| crystal | space group | functional | result |
|---|---|---|---|
| CrSeS | No. 164 | r2SCAN+rVV10 shifted to the HSE06 gap | n$_{o}$(589 nm) 4.59; refractive index n in the crystallographic c direction at λ = 589 nm 3.55 |
| SiH$_{2}$ClF | No. 36 | r2SCAN+rVV10 shifted to the HSE06 gap | index of refraction for a-polarized light (589 nm) 1.54; refractive index n$_{b}$ at 589 nm 1.64; refractive index n in the crystallographic c direction at λ = 589 nm 1.52 |
| BiAgOSe | No. 29 | r2SCAN shifted to the HSE06 gap+SOC | index of refraction for a-polarized light (589 nm) 4.25; refractive index n$_{b}$ at 589 nm 4.18; refractive index n in the crystallographic c direction at λ = 589 nm 4.35 |
| BaInAlTe4 | P4/nbm | r2SCAN shifted to the HSE06 gap+SOC | n$_{o}$(589 nm) 2.91; refractive index n in the crystallographic c direction at λ = 589 nm 3.28 |
| C$_{4}$H$_{16}$In$_{2}$N$_{2}$Sb$_{2}$Se$_{7}$ | No. 15 | r2SCAN+rVV10 shifted to the HSE06 gap | refractive index n at 58° from [100] (λ = 589 nm) 2.30; principal refractive index at 589 nm (axis inclined 25° to c) 2.46; refractive index n$_{b}$ at 589 nm 2.57 |
| magnesium titanium oxide MgTi$_{2}$O$_{4}$ | No. 74 | r2SCAN+U shifted to the HSE06 gap | index of refraction for a-polarized light (589 nm) 2.26; refractive index n$_{b}$ at 589 nm 2.37; refractive index n in the crystallographic c direction at λ = 589 nm 2.36 |
| lithium niobium oxide Li$_{5}$Nb$_{6}$O$_{18}$ | No. 1 | r2SCAN shifted to the HSE06 gap | refractive index n at 31° from [100] (λ = 589 nm) 2.25; principal refractive index at 589 nm (axis inclined 36° to c) 2.31; principal refractive index at 589 nm approximately along b* 2.40 |
| francium lanthanum fluoride FrLa$_{2}$F$_{7}$ | No. 65 | r2SCAN shifted to the HSE06 gap | index of refraction for a-polarized light (589 nm) 1.51; refractive index n$_{b}$ at 589 nm 1.51; refractive index n in the crystallographic c direction at λ = 589 nm 1.50 |
| copper gallium zirconium selenide CuGaZrSe$_{3}$ | No. 63 | r2SCAN shifted to the HSE06 gap | index of refraction for a-polarized light (589 nm) 4.50; refractive index n$_{b}$ at 589 nm 3.93; refractive index n in the crystallographic c direction at λ = 589 nm 4.67 |
| K3Tl(SeO3)2 | P-3 | r2SCAN shifted to the HSE06 gap+SOC | n$_{o}$(589 nm) 1.89; refractive index n in the crystallographic c direction at λ = 589 nm 1.77 |
| C12H8Br2CoN4 | Pnnm | r2SCAN+rVV10 shifted to the HSE06 gap | index of refraction for a-polarized light (589 nm) 1.93; refractive index n$_{b}$ at 589 nm 1.96; refractive index n in the crystallographic c direction at λ = 589 nm 1.64 |
| C$_{6}$H$_{3}$ClN$_{2}$O$_{5}$ | No. 4 | r2SCAN+rVV10 shifted to the HSE06 gap | principal refractive index at 589 nm (axis inclined 53° to c) 1.70; refractive index n$_{b}$ at 589 nm 2.05; refractive index n at 31° from [100] (λ = 589 nm) 2.31 |